[DFT (r2SCAN)] titanium niobium oxide TiNbO₄ in P-42₁m, No. 113 (remark: doubtful): mean atomic volume = 11.2 Å^3/atom
[HSE06@PBE] Ga₂CS in P3m1, No. 156: calculated bandgap = 2.01 eV
[DFT-PBE] magnesium manganese selenide MgMnSe₂ in I4₁/amd, No. 141: net spin moment = 0.00 Bohr magnetons per atom
[DFT-PBE] ordered HfGa₀.₅Al₀.₅ in Cmmm, No. 65, +1% biaxial strain in the (010) plane: mean atomic volume = 18.8 Å^3/atom
[DFT (r2SCAN)] ordered AlP₀.₅As₀.₅ in F-43m, No. 216: average high-frequency dielectric constant = 7.746
[DFT-PBEsol] hafnium niobium silicide HfNbSi₄ in Amm2, No. 38: average DOS within approximately ±0.2 eV of the Fermi level = 0.443 states/eV per atom
[DFT (r2SCAN)] NiCoIrAl₃ intermetallic in P4mm, No. 99 (remark: doubtful: it includes the strain energy of another functional's geometry): heat of formation = -0.77 eV atom⁻¹
[SCAN] PbCdSSe in P3m1, No. 156, -1% uniaxial strain along [11-20]: calculated Eg^dir = 1.156 eV